Ta at the Σ5 (210)[001] symmetric tilt grain boundary in bcc W, one solute atom per 0.90 nm² | r2SCAN (remark: not checked against measurements) | free-surface segregation energy from a substitutional site in bulk W (negative if bound) (solute left where the cleavage finds it): -0.25 eV